{"compound": "bare monoclinic HfO2(-111)", "system": "reaction Si2H6 → SiH3* + SiH3* (dissociative adsorption), 1.31 nm² cell", "method": "r2SCAN+rVV10", "highest occupied level of the slab (before the step, relative to vacuum) [eV]": -6.86, "lowest unoccupied level of the slab (before the step, relative to vacuum) [eV]": -2.34, "change in the cell's outward dipole (with the products adsorbed, from the surface before the step) [e Å]": -0.11}